## metathesis reaction ZrF₄ + AlCl₃ → ZrClF₃ + AlCl₂F in the gas phase
ωB97X-D3(BJ) results
reaction entropy change ΔS at 298 K and a pressure of 1 bar: 20.3 J/(mol K)
reaction zero-point energy change ΔE_ZPE: 0.5 kJ mol⁻¹

## gas-phase ligand exchange Al(CH3CH(CH3)O)(CH3)2 + BH3 → AlH(CH3)2 + BH2OCH(CH3)2
ωB97X-D3(BJ) results
reaction entropy change ΔS at 298 K and a pressure of 1 bar: 8.7 J/(mol K)
reaction zero-point energy change ΔE_ZPE: 4.2 kJ mol⁻¹

## gas-phase reaction RuO4 + Si(OOH)(OSiH3)3 → RuO3(OOSi(OSiH3)3)(OH), second reactant: a molecular model of a hydroperoxide; surface modeled: silica
ωB97X-D3(BJ) results
remark: a species has a lower, rearranged form
reaction entropy change ΔS at 298 K and a pressure of 1 bar: -188.6 J/(mol K)
reaction zero-point energy change ΔE_ZPE: 5.8 kJ mol⁻¹

## the gas-phase silylation Cu(dmap)2 + SiH4 → Cu(SiH3)(dmap) + Hdmap, Hdmap: 1-dimethylamino-2-propanol, dmap: 1-dimethylamino-2-propoxide
ωB97X-D3(BJ) results
reaction entropy change ΔS at 298 K and a pressure of 1 bar: 75.2 J/(mol K)
reaction zero-point energy change ΔE_ZPE: 7.5 kJ mol⁻¹

## the gas-phase protolysis Al(CH3CH(CH3)O)(CH3)2 + HCl → Al(CH3CH(CH3)O)(CH3)Cl + CH4
ωB97X-D3(BJ) results
reaction entropy change ΔS at 298 K and a pressure of 1 bar: -29.3 J/(mol K)
reaction zero-point energy change ΔE_ZPE: 12.2 kJ mol⁻¹

## metathesis reaction Ti(CH₃)Cl₃ + BH₃ → TiHCl₃ + BH₂CH₃ in the gas phase
ωB97X-D3(BJ) results
reaction entropy change ΔS at 298 K and a pressure of 1 bar: 21.8 J/(mol K)
reaction zero-point energy change ΔE_ZPE: 2.9 kJ mol⁻¹

## gas-phase reaction WF6 + Si(NH2)4 → W(NH2)F5 + SiF(NH2)3, second reactant: a molecular model of an amino group; surface modeled: silicon nitride
ωB97X-D3(BJ) results
reaction entropy change ΔS at 298 K and a pressure of 1 bar: 36.6 J/(mol K)
reaction zero-point energy change ΔE_ZPE: -0.9 kJ mol⁻¹

## formation of Al(SiCl₃)Cl₂ from AlCl₃ and SiCl₂ via gas-phase insertion
ωB97X-D3(BJ) results
reaction entropy change ΔS at 298 K and a pressure of 1 bar: -158.5 J/(mol K)
reaction zero-point energy change ΔE_ZPE: 5.5 kJ mol⁻¹

## bimolecular gas-phase abstraction step H + Ga(CH₃)₃ → Ga(CH₂)(CH₃)₂ + H₂
ωB97X-D3(BJ) results
reaction entropy change ΔS at 298 K and a pressure of 1 bar: 23.1 J/(mol K)
reaction zero-point energy change ΔE_ZPE: -6.6 kJ mol⁻¹

## gas-phase ligand exchange WH2Cp2 + Al(CH3)3 → WH2(CH3)Cp + Al(CH3)2Cp
ωB97X-D3(BJ) results
reaction entropy change ΔS at 298 K and a pressure of 1 bar: 42.8 J/(mol K)
reaction zero-point energy change ΔE_ZPE: -8.7 kJ mol⁻¹

## metathesis reaction MoO₂I₂ + SiH₂Cl₂ → MoO₂ClI + SiH₂ClI in the gas phase
ωB97X-D3(BJ) results
reaction entropy change ΔS at 298 K and a pressure of 1 bar: 14.3 J/(mol K)
reaction zero-point energy change ΔE_ZPE: -0.5 kJ mol⁻¹

## the gas-phase ligand exchange InF3 + Si2H6 → InHF2 + SiH3SiH2F
ωB97X-D3(BJ) results
reaction entropy change ΔS at 298 K and a pressure of 1 bar: 19.5 J/(mol K)
reaction zero-point energy change ΔE_ZPE: -0.6 kJ mol⁻¹